Calculated properties

Formula & Case & Theory & Remark & Result \\
\hline
O-deficient site (V_O) with 2 H added, close to the a-HfO$_2$/a-InGa$_3$Zn$_2$O$_8$ interface & a-HfO$_2$ side of interface 2, d = 0.1 Å & HISS & one site in one model; the defect moves or rebonds away from this site; a lower structure may be missing; the passivant doesn't stay bonded at the defect; includes a wider rearrangement of the stack; not checked against measurements & energy required to remove 2 H as free atoms, with E$_F$ at the VBM of amorphous InGa$_3$Zn$_2$O$_8$ 11.16 eV; E$_b$ relative to 2 free H atoms (positive if bound), E$_F$ at midgap of a-InGa$_3$Zn$_2$O$_8$ 7.35 eV \\
O vacancy with 2 added H near the a-SiO$_2$/a-InGaZnO$_4$ interface (model 2) & a-SiO$_2$ side of interface 1, d = 0.4 Å & hybrid DFT (HSE06) & one site in one model; includes a wider rearrangement of the stack; the passivant doesn't stay bonded at the defect; an unsure charge correction; its depth differs with its charge; not checked against measurements & energy required to remove 2 H as free atoms, with E$_F$ at the VBM of amorphous InGaZnO$_4$ 10.65 eV; E$_b$ relative to 2 free H atoms (positive if bound), E$_F$ at midgap of a-InGaZnO$_4$ 8.02 eV \\